## aqueous [Ni(C6H4N3)(H2O)5]⁺, octahedral, triplet, ligand bound by 1 ring N; ligand, in any protonation state: benzotriazole
ωB97M-V/SMD//B3LYP-D4 with 12 explicit outer waters results
net IAO charge on the outer-sphere waters: 0.27 e

## Co(NH₃)₄(H₂O)₂²⁺ (aq), octahedral, S = 3/2
ωB97M-V/SMD//B3LYP-D4 with 12 explicit outer waters results
net IAO charge on the outer-sphere waters: 0.27 e

## aqueous [RuF2(OH)2(H2O)2], octahedral, triplet
ωB97M-V/SMD//B3LYP-D4 with 12 explicit outer waters results
net IAO charge on the outer-sphere waters: 0.14 e

## aqueous [Ge(C₆H₄O₇)(OH)₂(H₂O)]²⁻ ion, octahedral, singlet, ligand bound by 1 alcohol O and 2 carboxyl O; ligand, in any protonation state: citrate
ωB97M-V/SMD//B3LYP-D4 with 12 explicit outer waters results
net IAO charge on the outer-sphere waters: -0.52 e

## [Cu(CH₄N₂S)(H₂O)₃]+ (solvent: water), tetrahedral, singlet, ligand bound by 1 S; ligand, in any protonation state: thiourea
ωB97M-V/SMD//B3LYP-D4 with 12 explicit outer waters results
net IAO charge on the outer-sphere waters: 0.23 e

## [Pd(C₆H₄N₃)(H₂O)₃]+ (solvent: water), square planar, singlet, ligand bound by 1 ring N; ligand, in any protonation state: benzotriazole
ωB97M-V/SMD//B3LYP-D4 with 12 explicit outer waters results
net IAO charge on the outer-sphere waters: 0.32 e

## aqueous [FeF(OH)(H2O)4], octahedral, quintet
ωB97M-V/SMD//B3LYP-D4 with 12 explicit outer waters results
net IAO charge on the outer-sphere waters: -0.08 e

## aqueous [PtCl4]²⁻, square planar, singlet
ωB97M-V/SMD//B3LYP-D4 with 12 explicit outer waters results
net IAO charge on the outer-sphere waters: -0.39 e

## [Ru(C₂H₄N₄)(H₂O)₅]3+ (solvent: water), octahedral, doublet, ligand bound by 1 ring N, protonated at ring N; ligand, in any protonation state: 3-amino-1,2,4-triazole
ωB97M-V/SMD//B3LYP-D4 with 12 explicit outer waters results
net IAO charge on the outer-sphere waters: 0.87 e

## aqueous [In(C5HF6O2)(H2O)4]²⁺, octahedral, singlet, ligand bound by 2 carbonyl O; ligand, in any protonation state: hexafluoroacetylacetonate
ωB97M-V/SMD//B3LYP-D4 with 12 explicit outer waters results
net IAO charge on the outer-sphere waters: 0.73 e

## aqueous [Bi(C2H3N3)(H2O)7]³⁺, square antiprismatic, singlet, ligand bound by 1 ring N, protonated at ring N; ligand, in any protonation state: 1,2,4-triazole
ωB97M-V/SMD//B3LYP-D4 with 12 explicit outer waters results
net IAO charge on the outer-sphere waters: 0.63 e

## Cu(NH₃)₄(H₂O)²⁺ (aq), square pyramidal, doublet
ωB97M-V/SMD//B3LYP-D4 with 12 explicit outer waters results
net IAO charge on the outer-sphere waters: 0.23 e

## aqueous [FeI(H2O)5]²⁺, octahedral, sextet
ωB97M-V/SMD//B3LYP-D4 with 12 explicit outer waters results
net IAO charge on the outer-sphere waters: 0.78 e

## [Zn(H₃SiO₄)(H₂O)₅]+ (solvent: water), octahedral, singlet, ligand bound by 1 O, protonated at O ×3; ligand, in any protonation state: silicate
ωB97M-V/SMD//B3LYP-D4 with 12 explicit outer waters results
net IAO charge on the outer-sphere waters: 0.26 e

## aqueous [CaCl(OH)(H2O)4], octahedral, singlet
ωB97M-V/SMD//B3LYP-D4 with 12 explicit outer waters results
remark: a species may have a lower form
net IAO charge on the outer-sphere waters: -0.01 e

## [ZrF₃(OH)₂(H₂O)]⁻ dissolved in water, geometry: octahedral, multiplicity: 1
ωB97M-V/SMD//B3LYP-D4 with 12 explicit outer waters results
net IAO charge on the outer-sphere waters: -0.14 e

## aqueous [Zn(C2H4N4)(H2O)5]²⁺, octahedral, singlet, ligand bound by 1 ring N, protonated at ring N; ligand, in any protonation state: 3-amino-1,2,4-triazole
ωB97M-V/SMD//B3LYP-D4 with 12 explicit outer waters results
net IAO charge on the outer-sphere waters: 0.61 e

## [MoOCl(OH)₃(H₂O)]⁻ dissolved in water, S = 1/2 state in an octahedral environment
ωB97M-V/SMD//B3LYP-D4 with 12 explicit outer waters results
net IAO charge on the outer-sphere waters: -0.21 e

## [MnCl₃(H₂O)₃] in water, quintet complex with an octahedral structure
ωB97M-V/SMD//B3LYP-D4 with 12 explicit outer waters results
net IAO charge on the outer-sphere waters: 0.31 e

## aqueous species Au(S₂O₃)₂³⁻, linear, singlet, ligand bound by 2 S; ligand, in any protonation state: thiosulfate
ωB97M-V/SMD//B3LYP-D4 with 12 explicit outer waters results
net IAO charge on the outer-sphere waters: -0.62 e

## Co(C₂H₆O₂)(H₂O)₄²⁺ (aq), octahedral, quartet, ligand bound by 2 alcohol OH, protonated at coordinated alcohol O ×2; ligand, in any protonation state: ethylene glycol
ωB97M-V/SMD//B3LYP-D4 with 12 explicit outer waters results
remark: a structure keeps a stray imaginary mode
net IAO charge on the outer-sphere waters: 0.50 e

## [Ti(C₃H₄O₃)(OH)₂(H₂O)₂] in water, octahedral, singlet, ligand bound by 1 alcohol O and 1 carboxyl O; ligand, in any protonation state: L-lactate
ωB97M-V/SMD//B3LYP-D4 with 12 explicit outer waters results
net IAO charge on the outer-sphere waters: 0.15 e

## aqueous [YCl2(H2O)6]⁺, dodecahedral, singlet
ωB97M-V/SMD//B3LYP-D4 with 12 explicit outer waters results
net IAO charge on the outer-sphere waters: 0.40 e

## [CrCl(OH)₃(H₂O)₂]⁻ dissolved in water, octahedral, S = 3/2
ωB97M-V/SMD//B3LYP-D4 with 12 explicit outer waters results
net IAO charge on the outer-sphere waters: -0.38 e

## [Sb(NO₃)(OH)₂(H₂O)] in water, seesaw, singlet, ligand bound by 1 O; ligand, in any protonation state: nitrate
ωB97M-V/SMD//B3LYP-D4 with 12 explicit outer waters results
net IAO charge on the outer-sphere waters: 0.03 e

## [Ni(SO₄)(H₂O)₅] in water, octahedral, triplet, ligand bound by 1 sulfuryl O; ligand, in any protonation state: sulfate
ωB97M-V/SMD//B3LYP-D4 with 12 explicit outer waters results
net IAO charge on the outer-sphere waters: 0.10 e